When Ru diffusing interstitially in 4H-carborundum (space group P6$_{3}$mc) (path: the lowest for long-range travel within one plane, charge +2) is calculated with DFT (PBEsol) (remark: not checked against measurements), the E$_{m}$ is 3.23 eV.
We ran DFT (r2SCAN) on diffusion of the Si self-interstitial along the coherent interface of C54 TiSi2(001) with O-terminated α-quartz SiO2(0001) (0.1° twist, 1:1 matching of 2D unit cells, -2.9% and -3.4% strain on the SiO$_{2}$ side, axes a, b, c in order of increasing length) (remark: this method missed its lab check; an idealized interface; metastable, as the host can rebuild around the defect) and found that its migration barrier along [110] is 1.26 eV, its migration energy in the plane, orthogonal to [110] is 1.26 eV, its excess migration barrier over bulk for the easiest direction is 1.20 eV and its migration barrier in the easiest direction minus the bulk's, plus the segregation energy is -0.37 eV.
When diffusion of the Si self-interstitial in bulk CoSi2 is calculated with RPBE+D4 (remark: the same calculation in r2SCAN missed its lab check; the defect's lowest form includes an antisite, and might come apart), the migration energy barrier is 2.98 eV.
When Ti diffusing interstitially in nickel monosilicide (space group Pnma) (b is the shortest and c the longest lattice vector) is calculated with optB86b-vdW on r2SCAN geometries (remark: not checked against measurements), the migration energy along [010] is 2.35 eV, the E$_{m}$ in the (001) plane is 2.35 eV, the migration barrier in all three dimensions is 2.39 eV, the highest saddle-point energy along the Ti diffusion path relative to bulk Ti is 4.01 eV, the ΔE (true interstitial − most stable form, on a host atom's site) is 1.36 eV and the interstitial migration energy E$_{m}$ along a path that never takes a substitutional site is 1.04 eV.
We ran DFT (PBEsol) on the Al adatom on Al/Ti-terminated Cmmm Al2Ti(010) (energetically favored termination of the ideal surface, Miller indices for a < b) (remark: the same calculation in r2SCAN missed its lab check on pure metals' adatoms) and found that its migration barrier along [100] is 0.45 eV, its ΔE$_{f}$ + ΔE$_{m}$ for diffusive transport along [100], stoichiometric crystal at 300 °C is 1.41 eV, its energy barrier to migration at right angles to [100] is 0.45 eV and its Q$_{⊥}$ (E$_{f}$ + E$_{m}$) for diffusion perpendicular to [100], stoichiometric crystal at 300 °C is 1.41 eV.
We ran RPBE on migration of the $\mathrm{Pt_{Al}}$–$\mathrm{v_{Al}}$ pair in aluminium (path: the lowest for long-range travel) and found that its E$_{m}$ is 0.90 eV.
We ran DFT (PBEsol) on a single Cu adatom on C2/m CuAl(20$\bar{1}$) with mixed Al/Cu termination (surface atoms displaced to the most stable 1×1 structure found, β = 125° setting) (remark: the same calculation in r2SCAN missed its lab check on pure metals' adatoms; this form of the face wouldn't be stable in equilibrium) and found that its migration barrier along [0$\bar{1}$0] is 0.53 eV, its ΔE$_{f}$ + ΔE$_{m}$ for diffusive transport along [0$\bar{1}$0], stoichiometric crystal at 300 °C is 1.30 eV, its energy barrier to migration at right angles to [0$\bar{1}$0] is 1.30 eV and its Q$_{⊥}$ (E$_{f}$ + E$_{m}$) for diffusion perpendicular to [0$\bar{1}$0], stoichiometric crystal at 300 °C is 2.06 eV.
We ran rev-vdW-DF2 on diffusion of the Al self-interstitial along the coincidence interface of Al-terminated θ-CuAl2(001) with two sheets of graphene (near-coincidence match of 3:20 surface cells, in-plane rotation 15°, misfit accommodated by straining graphene 3.5% and -0.4%) (remark: the same calculation in r2SCAN missed its lab check; an idealized interface) and found that its migration barrier along [010] is 0.30 eV and its migration barrier along [$\bar{1}$00] is 0.30 eV.